Simulation summary

HSE06//r2SCAN+rVV10 run on β-Si3N4(0001) with 6.0 OH and 6.0 NH per nm² (remark: this level lies at the slab's back; the surface is metastable, as it has a lower form; a thin slab's edges, which may be those of its other face) finished: CBM vs. vacuum = -2.17 eV
r2SCAN+rVV10 run on α-quartz SiO2(0001) with 9.7 F per nm² (remark: a thin slab's edges, which may be those of its other face) finished: CBM vs. vacuum = -2.78 eV